[r²SCAN+rVV10 with HSE06 band edges] tungstenite (WS2) in P6_3/mmc, Ga substitutional on W (remark: a lower state may be missing; this method missed its lab check on levels): ZPL (e⁻ capture at q = 0) = 1.07 eV, relaxation energy for electron capture in charge state 0 = 0.07 eV, full width at half maximum of the emission band at 300 K for electron capture at charge 0 = 0.14 eV
[r2SCAN meta-GGA] Ni5Al3 in Cmmm, interstitial Ni, Ni-Ni dumbbell on Ni's site, oriented about ⟨001⟩, with the a axis shorter than b: relaxation volume V_rel calculated with a supercell of 128 lattice sites = 18.8 Å3
[HSE06 hybrid DFT] near-interface oxygen vacancy in a-Al2O3/a-SiO2, 2.1 Å deep in the a-Al2O3 layer measured from interface 2, bonded to 3 Al (remark: one site in one model): total spin magnetization in charge state +1 = 1 Bohr magnetons, R_min(Al-Al) across the vacancy (charge +1) = 2.89 angstrom, peak single-atom spin from Hirshfeld population analysis, on Al, in the +1 charge state = 0.34 Bohr magnetons
[optB88-vdW//r²SCAN+rVV10] amorphous MoO3, OH coverage 4.1 nm⁻² (native MoOx model), reaction [C2H3O2]* + Ru(tmm)(CO)3 → [C2H3O2]Ru(tmm)(CO)2* + CO (Ru(tmm)(CO)3 = tricarbonyl(trimethylenemethane)ruthenium) at a full inhibitor layer of acetic acid (bound by AcOH + OH* → C2H3O2* + H2O; 4.1 per nm²), less one molecule per cell,, simulation cell cross-section 1.46 nm² (remark: not checked against measurements; a structure isn't fully relaxed; one patch of a glass that a learned potential made; the reference layer relaxed to a lower form): final-state energy with products adsorbed, relative to reactants at infinite separation = 0.49 eV, reaction energy from the separated reactants to the separated products = 0.76 eV
[ωB97M-V without VV10//ωB97X-D3(BJ)] gaseous LaBr2, name: lanthanum dibromide: molecular dipole moment = 5.09 D
[rev-vdW-DF2//r²SCAN+rVV10] hydroxylated monoclinic ZrO2 (-111) surface with a bridging OH density of 4.5 nm⁻², reaction O-H* + Si(nPr)(OMe)3 → O-Si(nPr)(OMe)2* + MeOH (Si(nPr)(OMe)3 = trimethoxy(propyl)silane), simulation cell cross-section 1.33 nm² (remark: not checked against measurements): final-state energy with products adsorbed, relative to reactants at infinite separation = -1.73 eV, reaction energy from the separated reactants to the separated products = -0.90 eV, desorption energy of the gaseous by-product = 0.83 eV
[r2SCAN meta-GGA] Y interstitial in a-Ta2N, relaxed from the largest voids, site-averaged (remark: a learned potential made the glass): atoms-in-molecules (AIM) charge on Y at the saddle of the easiest diffusion jump = 1.52 e, Bader atomic volume of Y at the saddle point of the lowest-barrier jump = 14.0 Å3, magnetic moment of Y at the easiest hop's saddle = 0.0 Bohr magnetons, distance from Y to its nearest atom at the easiest hop's saddle = 2.23 angstrom
[r²SCAN-D4//ωB97X-D3(BJ)] gas-phase dissociative ionization e⁻ + Zr(CF3)(OMe)3 → Zr(OMe)3⁺ + CF3 + 2 e⁻ (remark: not checked against measurements): thermodynamic energy threshold E_thr at 0 K = 8.89 eV
[HSE06 hybrid DFT] 4H-SiC in P63mc, Al on Si's site next to a vacancy of C, 4H polytype, charge -2, spin 1/2, on the hexagonal site of Si and the quasi-cubic site of C, about Cs symmetry, nucleus: C with 4 Si at 1.89 to 1.90 Å, 4.82 Å from the atom with the most spin, mean of 2 alike: ¹³C hyperfine tensor eigenvalue with the smallest absolute value = 2.46 MHz, ¹³C hyperfine tensor eigenvalue with the second-largest absolute value = 2.50 MHz, largest-magnitude principal value of the ¹³C hyperfine tensor = 3.34 MHz, core contribution to A_iso(¹³C) = -0.19 MHz
[ωB97M(2)//PBE0-D3(BJ)] the gas-phase reaction Ta(NMe2)5 → TaH(NMe2)4 + MeN=CH2 (remark: not checked against measurements; the saddle lies below the separated products): ΔH‡ (298 K), one step = 152.0 kJ/mol
[rev-vdW-DF2] decomposition of surface-bound CH3CH2CH2 to surface-bound CH3CH2CH and hydrogen adatom on Mo(110): transition-state C–H bond length for the bond being broken = 1.66 angstrom, TS imaginary mode frequency with a frozen slab (absolute value) = 932 cm⁻¹, q_ads(TS), net Bader charge = -0.78 e, ZPE(TS) − ZPE(reactant state) = -0.16 eV
[HSE06-D3(BJ)//r²SCAN+rVV10] LaF3 (0001), ligand transfer F* + SiBr4 → Br* + SiFBr3, which hands Br to a top La atom (originally bonded to 9 F), 1.33 nm^2 surface supercell (remark: r2SCAN+rVV10 missed its lab check on barriers): Ea from the adsorbed state = 0.26 eV, energy of the transition state relative to the isolated reactants = -0.60 eV, reverse barrier from the adsorbed products = 1.03 eV, overall barrier height with desorption, max(Ej − Ei) for state j after state i = 0.81 eV
[DFT (PBEsol)] clean alpha-Al2O3 (0001), band of the Al-N stretch of N bonded to Al and two C (mixed with the motion of the slab's own bonds; one mode per cell) at the reacting site after the step SiMe3(NMe2) → SiMe3* + NMe2*, supercell cross-section 1.4 nm² (remark: not checked against measurements; the product may have lower forms): integrated IR absorption intensity per cell, polarised along the surface normal = 9.3 km/mol
[DLPNO-CCSD(T)/CBS//B3LYP-D4 plus ωB97M-V/SMD solvation with no outer waters and a literature proton hydration energy] the aqueous equilibrium C3H7NO2 ⇌ C3H6NO2⁻ + H⁺, ligand, in any protonation state: L-alaninate (remark: the same calculation in ωB97M-V/SMD missed its lab check; the method's mean absolute error on like measurements is 3.2 log units): −log₁₀ Ka (T = 25 °C) = 11.6
[harmonic transition-state theory on optB88-vdW//rev-vdW-DF2] SiClCH3(a) → CH3(a) + SiCl(a) at the Si-terminated MoSi2(112) surface, tetragonal polymorph (remark: the same calculation in rev-vdW-DF2 missed its lab check on barriers; the surface itself rearranges): log10 of the site-normalized backward rate constant in s⁻¹ at unit coverages, 300 °C = 0.3
[rev-vdW-DF2//r²SCAN+rVV10] Si0.5Ge0.5(100), with OH on each dimer's Si and H on its Ge, on alternate sides of the row, after replacing 1.6 OH per nm² by F, 1.23 nm² cell (remark: one random arrangement of the alloy; r2SCAN+rVV10 missed its lab check on level shifts): change in vacuum level on surface modification, aligned to the potential in the slab interior = 0.46 eV